Computed values

amorphous oxide with a metal composition of In:Ga:Zn = 2:1:1, O atom (bonded to 1 In, 1 Ga and 1 Zn; 2.89 Å from the defect) at an O vacancy holding one H (charge -1; as H on metal; the missing O was bonded to 4 In; nearest metals In at 1.9 Å, In at 2.4 Å, In at 2.7 Å, In at 2.9 Å and In at 3.5 Å); LAK on r2SCAN geometries (remark: such values missed their lab check; a learned potential made the glass; it may ionize in a larger cell; metals trap two of the electrons, and in HSE06 such forms are almost never as stable as charge +1); ¹⁷O quadrupole coupling constant (C_Q): 2.25 MHz
clean Ru(0001) surface after uptake of 11.9 Br atoms/nm², removal of one surface atom as RuBr4(g), A = 0.76 nm² per surface cell; rev-vdW-DF2//r2SCAN+rVV10 (remark: not checked against measurements; a rebuilt layer, which a real surface needn't reach; an upper bound); energy required for removal at the least strongly held site found, any ligands being taken from the surface: 1.56 eV
bare TiN (100) substrate, surface Ti atom (bonded to 5 N, and to C of the adsorbate; level with the adsorbate-free surface's top heavy atom) beside intact adsorbed acetylacetone (enol), θ = 0.86 nm⁻²; r2SCAN on r2SCAN+rVV10 geometries; Q_Bader of Ti (ground state): 1.88 e; net Bader charge of the core-ionized titanium atom, core-hole charge included: 1.50 e
wurtzite AlN doped with 4.17% B on the cation sites, fully relaxed, one Al₄₆B₂N₄₈ SQS, uniform switching through the layered hexagonal (P6_3/mmc) structure; DFT (LDA) (remark: the same calculation in r2SCAN+rVV10 missed its lab check; real films switch at far lower fields); ideal coercive field from the steepest point of the switching energy profile, forward: 30.3 MV/cm; intrinsic coercive field for backward switching, from the steepest slope of the energy path: 30.2 MV/cm
amorphous SiO₂ with 1.4 free OH groups per square nanometre, ligand transfer O* + Hhfac → O-H* + hfac*, which hands hfac to a top Si atom (originally bonded to 4 O), A = 1.45 nm² per surface cell; r2SCAN+rVV10 (remark: one patch of a glass that a learned potential made; other bonds change too; the site is in a strained three-membered ring; the surface is metastable, as it has a lower form); zero-point vibrational energy correction to the reaction energy, separated reactants to product: 0.03 eV
SiH₃SiH₂SiH₂* → SiH₂SiH₂* + SiH₃* step on the Si-terminated ZrSi₂(021) slab (bulk axes ordered c < a < b); RPBE//rev-vdW-DF2; reaction barrier measured from the adsorbed reactant: 0.47 eV
clean 2×1-reconstructed Si(001) surface with one Sb impurity just beneath the reaction site, reaction Si2H6(g) → Si2H5* + H* (dissociative adsorption) at the two atoms of one dimer (bare Si and bare Si), lateral cell area of 2.36 nm²; RPBE//r2SCAN+rVV10 (remark: r2SCAN+rVV10 missed its lab check on barriers; its electronic state is in doubt); forward reaction barrier from the adsorbed state: 0.21 eV; ETS − E(separated reactants): 0.39 eV; reverse barrier: 1.83 eV; overall activation energy, largest rise from any state to a later one: 0.39 eV
step in which adsorbed CH₂CHCCH₂ and adsorbed O react to give adsorbed CH₂CHCCH and adsorbed OH on Rh(211); harmonic transition-state theory on r2SCAN+rVV10//rev-vdW-DF2 (remark: the same calculation in rev-vdW-DF2 missed its lab check on barriers; the slab's lower magnetic state isn't used); log10 of the forward rate constant in s⁻¹ at 200 °C, per site at unit coverages: 3.8; log10 of the forward rate constant in s⁻¹ at 300 °C, per site at unit coverages: 5.4; log10 of the forward rate constant in s⁻¹ at 400 °C, per site at unit coverages: 6.5; log10 of the reverse reaction rate per site in s⁻¹ at unit coverages and 300 °C: -1.3
cubic W [#229], substitutional Ru on the W site at the 1/2⟨111⟩ 71° mixed dislocation, b = 1/2⟨111⟩, line direction ⟨111⟩, slip plane (110), defect spacing of 8.2 Å along the line; RPBE on PBEsol geometries (remark: the same calculation in r2SCAN missed its lab check); defect–dislocation interaction energy, with attraction counted as positive: 1.04 eV
gaseous V(NEtMe)2, name: bis(ethylmethylamido)vanadium; B2GP-PLYP-D3(BJ)//ωB97X-D3(BJ) (remark: not checked against measurements; spin-contaminated); vertical ionisation energy (VIE): 6.36 eV
the gas-phase dissociation AlEt2Cl⁺ → AlEtCl + C2H5⁺; ωB97M-V//ωB97X-D3(BJ) (remark: not checked against measurements); energy change on dissociation at 0 K: 2.55 eV
Σ = 33 (441) STGB (misorientation axis [11̄0]) in bcc tantalum; DFT-PBEsol (remark: not checked against measurements; may depend on the cell's size); work of separation into two free surfaces: 4.29 J/m^2
bare C54-phase TiSi₂(001), reaction MoCp2H2 → MoH(C5H5)2* + H* (MoCp2H2 = bis(cyclopentadienyl)dihydridomolybdenum), 1.57 nm² surface unit cell, gas-phase pressure of 10 Pa; transition-state theory on r2SCAN+rVV10 (remark: this method missed its lab check on sticking probabilities; a higher saddle may lie on the way; the adsorbed molecule has a nearly broken bond; the slab has a lower form); Arrhenius activation energy Ea with the adsorbed state as initial state, T = 250 °C: 0.32 eV; log10 of the first-order pre-exponential factor for reaction of the adsorbed species in s⁻¹ at 250 °C: 13.6; log10 of the first-order rate constant for reaction of the adsorbed species, in s⁻¹, at 250 °C: 10.5
wurtzite GaN [P63mc], Ge on Ga's site next to a vacancy of Ga, charge 0, spin 1, about C1 symmetry, nucleus: N with 3 Ga at 1.92 to 1.93 Å, with the most spin; r2SCAN on HSE06 geometries; ¹⁴N quadrupole coupling constant e²qQ/h: 3.70 MHz; spin density integrated over the atom's Voronoi cell: 0.792 electrons
Si(110), with one H on each top Si atom, etch step (*Si)SiF3 + HF(g) → *SiH + SiF4(g) (HF breaking the last Si-Si back bond; once the site has reacted with 2 HF), 1.25 nm² cell; RPBE//r2SCAN+rVV10 (remark: r2SCAN+rVV10 missed its lab check on barriers; may include the relief of strain in an etched pit); reverse activation energy relative to the adsorbed products: 4.90 eV
HBr adsorbed on the Si-terminated Mo₃Si(110) surface; rev-vdW-DF2 (remark: some starts fell apart, so it may be short-lived); adsorption-induced change in zero-point energy: 0.03 eV; q_Bader(ads): 0.00 e; adsorbate-induced work function change, one adsorbate per 1.35 nm²: -0.30 eV; highest harmonic wavenumber of the adsorbate: 2293 cm-1
gaseous GeH3F, name: fluorogermane; binary-encounter-Bethe (BEB) theory on Hartree-Fock orbitals with an ωB97M-V threshold (remark: not checked against measurements); total electron-impact ionization cross section at 15 eV: 0.508 Å²; total electron-impact ionization cross section at 20 eV: 1.58 Å²; total electron-impact ionization cross section at 30 eV: 3.35 Å²; total electron-impact ionization cross section at 50 eV: 4.78 Å²; total electron-impact ionization cross section at 70 eV: 5.12 Å²; total electron-impact ionization cross section at 100 eV: 5.05 Å²
OH-covered amorphous HfO₂ (6.7 nm⁻²) at a HF coverage of 1.7 nm⁻², A = 1.20 nm² per surface cell; HSE06//r2SCAN+rVV10 (remark: a rebuilt layer, which a real surface needn't reach; one patch of a glass that a learned potential made); ΔE_vac vs. the unmodified surface (referenced to the potential deep in the slab): 0.34 eV
β-Si3N4(0001) with 6.0 NH2 and 6.0 NH per nm², band of the umbrella of CH3 bonded to O (3 modes per cell) at the reacting site after the step N-H* + Hf(OMe)4 → N-Hf(OMe)3* + MeOH, 1.5 nm² cell; r2SCAN+rVV10 (remark: such values missed their lab check in r2SCAN+rVV10; the product may have lower forms); intensity-weighted harmonic frequency ΣI_iω_i/ΣI_i: 1459 cm-1; harmonic wavenumber after deuteration (H → D): 1062 cm-1
cubic PtAl₂ [#225], Cl bound to the Al vacancy; RPBE on rescaled r2SCAN geometries (remark: not checked against measurements; a lower, broken-up form of the interstitial isn't counted); log10 of the vacancy concentration per host atom required to trap 50% of the Cl at 100 °C: -30.3; log10 of the vacancy concentration per host atom required to trap 50% of the Cl at 400 °C: -16.3; log10 of the vacancy concentration per host atom required to trap 50% of the Cl at 800 °C: -9.8
tetragonal CuAl₂ [#140], off-center substitutional Ar at the Cu site; DFT-PBEsol (remark: not checked against measurements; a host atom left its site as it relaxed); E_f − E_f,min for Ar sites, Cu-rich limit bounded by zero native defect formation energy: 2.53 eV; E_f − E_f,min for Ar sites, Al-rich limit bounded by zero native defect formation energy: 1.20 eV; defect formation energy relative to the lowest-energy Ar site, with chemical potentials halfway between their extremes: 1.86 eV
amorphous In-Ga-O with In:Ga = 2:1, O atom (bonded to 3 Ga; to 1 In and 2 Ga without the defect; 3.23 Å from the defect) at interstitial H (charge +1; as a hydroxyl; nearest metals Ga at 2.3 Å, Ga at 2.5 Å, In at 2.7 Å, In at 3.1 Å and In at 3.3 Å); DFT-r2SCAN (remark: not checked against measurements; a learned potential made the glass; includes a lasting rearrangement of the glass; without the cell's charged background, about 0.2 eV higher per unit of positive charge; with the core hole its sign may differ); ΔEB(O 1s, initial state) with respect to the pristine-film O average: -0.07 eV; O 1s BE shift (initial state only, same atom, defective minus pristine): -0.20 eV
gas-phase dissociative ionization e⁻ + GaMe(NH2)2 → Ga(NH2)2 + CH3⁺ + 2 e⁻; CCSD(T)//ωB97X-D3(BJ) (remark: not checked against measurements); thermodynamic threshold (T = 0 K): 13.20 eV
rutile SnO2 [P42/mnm], interstitial P; DD-RSH-CAM; closest phosphorus–oxygen distance, charge state +5: 1.51 Å; closest phosphorus–oxygen distance, charge state +3: 1.57 Å
trigonal Te [#152], As(Te) center, using elemental reference phases for the atomic chemical potentials; DFT-HSE06 (remark: an unsure finite-size correction; not checked against measurements); midgap formation energy: 0.33 eV; energetically most favorable charge state, Fermi level halfway between VBM and CBM: -1 e; defect formation energy ΔHD,q (q = -1, EF = EV): 0.69 eV
hydrogen-passivated silicon (001) surface with 2×1 periodicity, reaction SiH4(g) + H* → SiH3* + H2(g) (exchange with a surface group; the two bonds swap partners) at a surface Ge atom next to Ge, lateral cell area of 2.36 nm²; r2SCAN+rVV10 (remark: not checked against measurements); forward reaction barrier from the adsorbed state: 2.34 eV; ETS − E(separated reactants): 2.15 eV; reverse activation energy from the adsorbed products: 2.46 eV; ΔE‡_overall, largest rise from any state to a subsequent one, desorption step included: 2.34 eV
amorphous oxide with a metal composition of In:Ga:Zn = 3:1:2, O atom (bonded to 2 In and 1 Ga; 3.06 Å from the defect) at an O vacancy holding two H (charge +2; as one H on metal and a hydroxyl; the missing O was bonded to 2 In and 1 Ga; nearest metals Ga at 1.8 Å, In at 2.2 Å, In at 2.4 Å, Ga at 3.4 Å and Zn at 3.5 Å); DFT-r2SCAN (remark: not checked against measurements; a learned potential made the glass; without the cell's charged background, about 0.2 eV higher per unit of positive charge; with the core hole its sign may differ); ΔEB(O 1s, initial state) with respect to the pristine-film O average: -0.20 eV; O 1s BE shift (initial state only, same atom, defective minus pristine): 0.24 eV
polar o-Hf₀.₅Zr₀.₅O₂ with 6.25% of the cations replaced by Ce, one Hf₁₅Zr₁₅Ce₂O₆₄ quasi-random supercell as a single-domain (001) film, equibiaxial strain of +1%, Voigt axes set with 1 on the long axis and 3 on the polarization vector counted from the fluorite structure; DFT-PBEsol (remark: not checked against measurements); elastic constant C11: 317 GPa; elastic constant C22: 369 GPa; elastic constant C33: 353 GPa; elastic constant C23: 121 GPa; elastic constant C13: 99 GPa; elastic constant C12: 119 GPa
hydroxylated α-Al2O3(0001), with 15.3 bridging OH per nm², surface O atom (bonded to H and 2 Al, and to In of the adsorbate; donating 2 H bonds to O; level with the adsorbate-free surface's top heavy atom; one of 2 alike) beside intact adsorbed InCl3, coverage 0.73 per nm²; r2SCAN on r2SCAN+rVV10 geometries; Q_Bader of O (ground state): -1.49 e; net Bader charge of the core-ionized oxygen atom, core-hole charge included: -0.92 e; range of initial-state O 1s core-level shifts among like atoms (max − min): 0.09 eV
amorphous oxide with a metal composition of In:Ga:Zn = 1:1:4, O atom (bonded to 1 In and 3 Zn; 3.99 Å from the defect) at an O vacancy (charge +2; the missing O was bonded to 1 In, 1 Ga and 1 Zn; nearest metals Ga at 1.9 Å, In at 2.1 Å, Zn at 2.3 Å, Zn at 3.2 Å and Zn at 3.3 Å); LAK on r2SCAN geometries (remark: such values missed their lab check; a learned potential made the glass; includes a lasting rearrangement of the glass); ¹⁷O quadrupole coupling constant (C_Q): 2.93 MHz
rhombohedral LaAlO3 [R-3c], Cu migration by the interstitial mechanism, path: the lowest for long-range travel, charge +2; DFT-HSE06 (remark: rough, as the host's stress is far from linear; the supercell may bias an open shell's anisotropy; depends on the cell's size; not checked against measurements); lowest principal component of the activation elastic dipole tensor, transition state minus the orientation average of the ground state (positive if the crystal expands): -9.8 eV; intermediate principal component of the activation elastic dipole, saddle point minus orientation-averaged ground state (positive if it expands the crystal): -6.2 eV; max. principal value of the migration dipole tensor, transition state minus orientational average of the ground state (> 0 for expansion): 31.8 eV
clean Mo(110), inhibitor layer of butylamine (bound by BuNH2 → C4H10N* + ½ H2), slab cell with a surface area of 1.54 nm²; r2SCAN+rVV10 (remark: this method missed its lab check on layers' densities and losses); stepwise reaction energy per added molecule for a coverage increase from 0 to 0.7 molecules/nm²: -1.77 eV; stepwise reaction energy per added molecule for a coverage increase from 0.7 to 1.3 molecules/nm²: -1.65 eV; stepwise reaction energy per added molecule for a coverage increase from 1.3 to 2 molecules/nm²: -1.64 eV; stepwise reaction energy per added molecule for a coverage increase from 2 to 2.6 molecules/nm²: -1.64 eV; stepwise reaction energy per added molecule for a coverage increase from 2.6 to 3.3 molecules/nm²: -1.64 eV; stepwise reaction energy per added molecule for a coverage increase from 3.3 to 3.9 molecules/nm²: -1.69 eV